Calculated properties

Crystal  Case  Theory  Remark  Defect level (0/-1) above EV of a-In3GaZn2O8 [eV]  E_CBM(a-In3GaZn2O8) − ε(0/-1) [eV]  Defect level (0/-1) above EV of a-HfO2 [eV]  E_CBM(a-HfO2) − ε(0/-1) [eV]
nitrogen substituting for oxygen near the interface of amorphous HfO2 on amorphous In3GaZn2O8  2.6 Å from interface 1 in a-In3GaZn2O8, coordinated by 3 In and 1 Zn  HSE06 hybrid DFT  one site in one model; a metastable level; the glass itself may hold the carrier; this method missed its lab check  1.28  0.98  1.59  3.96